Calculated properties

HSE06-D3(BJ)//r²SCAN+rVV10 run on amorphous SiO2 with an areal fluorine density of 4.1 atoms/nm², etch step (*O)SiF3 + HF(g) + H2O(g) → *OH + H2O(g) + SiF4(g) (HF breaking the last Si-O back bond, with H2O as the proton's relay; once the site has reacted with 2 HF), at the silicon atom originally bound to fluorine at 1.56, 1.57 and 1.57 Å and to oxygen at 1.60 Å, with the 1.60 Å bond being cleaved, 1.45 nm² slab model (remark: not checked against measurements; one patch of a glass that a learned potential made; one site of one small amorphous model; the surface is metastable, as it has a lower form) finished: co-adsorption energy of the two reactant molecules (negative if bound) = -1.09 eV, net energy change from isolated reactants to isolated products = 0.04 eV, relative energy of the adsorbed product state (separated reactants = 0) = -0.80 eV, energy required to desorb both gaseous products = 0.85 eV
HSE06//r²SCAN+rVV10 run on F-covered Si(111) at 11.7 F atoms/nm², starting from the clean (2×2) reconstruction with adatoms and rest atoms, reaction 1/2 F2(g) → F(surface), 1.53 nm^2 surface supercell (remark: r2SCAN+rVV10 missed its lab check on metals; a rebuilt layer, which a real surface needn't reach) finished: mean ΔE_rxn from zero up to this coverage = -4.59 eV, incremental reaction energy, averaged from 10.4 per nm² up to this coverage = -4.45 eV
r²SCAN + Landauer transport run on Ni at the Σ3 (110) twist grain boundary in bcc Mo, substituting for Mo, 4.75 solute atoms per nm² (remark: this method missed its lab check on pure metals' clean boundaries; may not be converged) finished: impurity-induced excess boundary resistance (resistance × area) = 0.012 fΩ m², specific resistance = 0.771 fΩ m², mean electron reflection probability = 47.2 %, specific Landauer conductance (per unit area) = 0.6114 ×10¹⁵ S/m²
HSE run on wurtzite aluminum nitride, B-N pair (B(Al)–N(i)), charge +2, spin 1/2, about Cs symmetry, nucleus: N with 1 N at 1.40 Å and 3 Al at 1.90 to 2.09 Å, 1.4 Å from the atom with the most spin finished: nitrogen-14 hyperfine interaction tensor eigenvalue closest to zero = -5.85 MHz, intermediate-magnitude principal value of the ¹⁴N hyperfine tensor = -6.38 MHz, ¹⁴N HFC tensor principal value of greatest magnitude = 18.1 MHz, core polarisation term of the ¹⁴N isotropic HFCC = -6.82 MHz
ωB97X-D3(BJ) run on encounter complex for gas-phase conversion of SiH2ClCH3 and Al(CH3)3 into SiH2(CH3)2 and Al(CH3)2Cl by ligand exchange, 2S+1 = 1 finished: r(Al–Cl) for the bond made in the reaction = 2.61 Å, Al-Cl MBO (bond formed on reaction) = 0.26
r²SCAN+rVV10 run on P21/c HfO2 with 12.5% of the cations replaced by Y and 6.25% by W, zero external stress, random alloy modelled by one Hf26Y4W2O64 SQS finished: mean Bader net atomic charge on yttrium = 2.24 e, mean Bader net atomic charge on hafnium = 2.72 e, mean Bader net atomic charge on tungsten = 3.13 e, mean Bader net atomic charge on oxygen = -1.34 e
transition-state theory on ωB97M-V//r²SCAN+rVV10 with a CCSD(T) cluster correction run on Ge(111):H, reaction GaCl3(g) + H* → GaCl2* + HCl(g) (exchange with a surface group; the two bonds swap partners) at a surface Ge atom, periodic surface cell, 1.25 nm² (remark: not checked against measurements) finished: log10 of the number of barrier crossings per second per free site from the gas at 1 Torr, 300 °C = -4.6, log10 of the number of barrier crossings per second per free site from the gas at 1 Torr, 400 °C = -3.6, log10 of the number of barrier crossings per second per free site from the gas at 1 Torr, 500 °C = -2.8, log k (base 10, s⁻¹) referenced to the adsorbed state, T = 300 °C = 1.3, log k (base 10, s⁻¹) referenced to the adsorbed state, T = 400 °C = 3.0, log k (base 10, s⁻¹) referenced to the adsorbed state, T = 500 °C = 4.3
r²SCAN run on Rh2Si (Pnma, orthorhombic), cleavage fracture on (100) planes, structure type: Co2Si, cell edges: b < a < c, plane spacing at cut: 0.72 Å, termination: Rh (both sides) (remark: not checked against measurements) finished: relaxed work of separation W_sep in the 1×1 surface cell (both surfaces combined) = 4.53 J/m², unrelaxed cleavage energy (total for both faces) = 5.01 J/m², theoretical cohesive strength for rigid-block separation = 29.9 GPa, critical opening δc at peak cohesive stress = 0.6 Å, unrelaxed work of separation per bond broken = 0.53 eV
HSE06 on r²SCAN geometries run on non-crystalline Ga-Zn oxide of metal composition Ga:Zn = 2:1, Zn atom (bonded to 4 O; 3.21 Å from the defect) at interstitial H (charge -1; as H on metal; nearest metals Ga at 1.6 Å, Zn at 1.8 Å, Ga at 2.9 Å, Ga at 3.2 Å and Zn at 3.2 Å) (remark: such values missed their lab check; a learned potential made the glass; usually not the lowest form at this charge) finished: ⁶⁷Zn C_Q = -17.3 MHz
r²SCAN molecular dynamics run on NH2/H-terminated GaN(10-10) surface, with one NH2 atop every topmost Ga and one H atop every topmost N, recoil ejection of Ga(NH2) from the surface, single trajectory, recoil energy 12.65 eV, whole Ga(NH2) group kicked along the outward surface normal, 3 Ga–N bonds to the surface, group's Ga atom 2.47 Å below the topmost atom, 0.99 nm² cell, 0 K (remark: may be off, as the trajectory didn't conserve energy well) finished: peak restoring force F_max on Ga(NH2) = 5.64 eV/Å, Ga(NH2) height relative to its initial position at maximum force = 1.03 Å, outgoing polar angle θ_out of Ga(NH2) at the point of escape = 53 deg, surface-parallel component of the Ga(NH2) translational energy at escape = 0.55 eV, ro-vibrational KE of Ga(NH2) upon detachment from the surface = 0.21 eV, E_kin of the slab at the instant the ejected Ga(NH2) clears the surface = 2.87 eV
DD-RSH-CAM run on cubic boron arsenide (F-43m, cubic), Mn atom occupying a B lattice site (remark: less sure for a partly filled d or f shell; this method missed its lab check) finished: (+/0) charge transition level above the VBM = 0.17 eV, (+/0) charge transition level below the CBM = 1.62 eV, (0/-) charge transition level above the VBM = 0.66 eV, (0/-) charge transition level below the CBM = 1.13 eV
ωB97M-V/SMD//B3LYP-D4 run on second TS in the Si-O bond-breaking reaction of the SiO2 model cluster Si(OSiH3)F2-OSiH3 with HF2⁻(aq), 1 further explicit water, etchant at 1 mol/L, associative path; at this point: Si-O forms finished: Si-O Wiberg bond order (bond to the leaving group) = 0.67, IAO-derived charge of the silicon center = 1.98 e, IAO partial charge of the leaving oxygen atom = -1.03 e, forming-bond Si–O Wiberg index = 0.06
LC-ωPBE-D3(BJ)/SMD//B3LYP-D4 run on wet-etch step in which HF and H3O⁺ in water jointly break the In-O bond of the In2O3 cluster model InCl2(H2O)-OIn(OH)2(H2O), with 3 extra waters treated explicitly, 1 mol L⁻¹ preassembled etchant, metal first coordinates the incoming group (remark: this method missed its lab check; a structure keeps a stray imaginary mode; includes the metal's uptake of water; the metal may hold too few waters; forms with a further bridge, which can be much lower, were left out) finished: G(reactant complex) − G(separated reactants) at 25 °C = -107.4 kJ mol⁻¹
rev-vdW-DF2 run on the reaction RhCl(CO)2* → RhCl(CO)* + CO* on Si-terminated MnP-type RhSi(011) (axes b < a < c) precovered with 7.6 Cl per nm², 1.58 nm² cell (remark: this method missed its lab check on clean surfaces' barriers; the layer rearranges into a higher form than its reference, and a lower one may exist; an adsorbed state may be short-lived) finished: Ea from the adsorbed reactant = 0.63 eV
r²SCAN run on Zn2SnO4 (P4122) with F on 3.12% of the O sites (1.5×10²¹ cm⁻³), periodic array of neutral dopants, site beside 3 Zn and 1 Sn, at the undoped r2SCAN lattice, site symmetry 1, no spin-orbit coupling (remark: not checked against measurements; another form is close in energy, and other methods may prefer it) finished: dopant scattering strength for electrons 1.69 eV from the band edge at scattering vector 0.81 Å⁻¹, as rms matrix element times cell volume = 12 eV Å³
PBEsol ΔSCF on HSE06 geometries run on bilayer of a-Al2O3 on top of a-InGaZn4O7, Zn atom (bonded to 2 O at 1.96 to 2.09 Å and 1 Ga at 2.38 Å; 1.7 Å from the defect's centre; 0.1 Å into the amorphous Al2O3 from the interface) at an O vacancy (charge 0; 1.0 Å into the amorphous InGaZn4O7 from the interface) in a stack (remark: atoms' shifts narrowly missed their lab check; one small model of the interface; includes a wider rearrangement of the stack; atoms move off their sites; includes this model's interface dipole) finished: Zn 2p core-electron binding energy shift (ΔCEBE), zeroed at the interior average of the amorphous InGaZn4O7 film without the defect = 0.50 eV, ΔE_init(Zn 2p) relative to the mean binding energy inside defect-free a-InGaZn4O7 = 0.80 eV, Zn 2p final-state shift, referenced to the mean peak position in the interior of the pristine amorphous InGaZn4O7 = -0.30 eV